{"formula": "Ni2TiAl", "sg": "Fm-3m", "case": "neutral Ti vacancy, 32-atom cell", "xc": "r2SCAN", "density of states within about 0.4 eV of the Fermi level [states/eV per atom]": 0.724}
{"formula": "Si2CGe", "sg": "R3m", "case": "point defect Sb_Si (3-fold site), dopant: Sb, 7.14%", "xc": "GFN1-xTB (tight binding)", "density of states within about 0.4 eV of the Fermi level [states/eV per atom]": 0.132}
{"formula": "ullmannite nickel antimonide sulfide", "xc": "LAK", "density of states within about 0.4 eV of the Fermi level [states/eV per atom]": 0.447}
{"formula": "Mn2SbBi", "sg": "P-6m2", "xc": "PBE", "density of states within about 0.4 eV of the Fermi level [states/eV per atom]": 0.563, "spin polarisation near the Fermi level [%]": -8.29, "largest spin moment on one atom [μB]": 3.467}
{"formula": "MoWO5", "sg": "Pm", "xc": "PBEsol", "density of states within about 0.4 eV of the Fermi level [states/eV per atom]": 0.333}
{"formula": "Au4In3Sn", "sg": "Pmm2", "case": "point defect Ag_Au (next to 2 Au, 3 In and 4 Sn), dopant: Ag, 6.25%", "xc": "PW91", "density of states within about 0.4 eV of the Fermi level [states/eV per atom]": 0.344}
{"formula": "Hf3Ti3C2N4", "sg": "Cm", "case": "neutral point defect V_C (next to 2 Hf and 4 Ti), 36-atom supercell", "xc": "r2SCAN", "density of states within about 0.4 eV of the Fermi level [states/eV per atom]": 0.321}
{"formula": "GeSi2C3", "sg": "Cm", "case": "neutral point defect V_Si (site 3 of 4), 36-atom supercell", "xc": "PBEsol", "density of states within about 0.4 eV of the Fermi level [states/eV per atom]": 0.242}
{"formula": "IrCo2Ni3Al6", "sg": "I4/mmm", "xc": "RPBE", "density of states within about 0.4 eV of the Fermi level [states/eV per atom]": 0.494, "spin polarisation near the Fermi level [%]": -9.23, "largest spin moment on one atom [μB]": 0.553}
{"formula": "CaIrS3", "sg": "Cmcm", "xc": "r2SCAN", "remark": "doubtful", "density of states within about 0.4 eV of the Fermi level [states/eV per atom]": 0.595}
{"formula": "KP2", "sg": "Fd-3m", "xc": "r2SCAN+rVV10", "remark": "doubtful", "density of states within about 0.4 eV of the Fermi level [states/eV per atom]": 0.575}
{"formula": "SrTaNb2O6", "sg": "Amm2", "case": "H substituting for O (next to 2 Nb), 1 in 18", "xc": "LDA", "remark": "doubtful: the average over energy may be far from the value at the Fermi level itself, and can even change the other way", "density of states within about 0.4 eV of the Fermi level [states/eV per atom]": 0.379}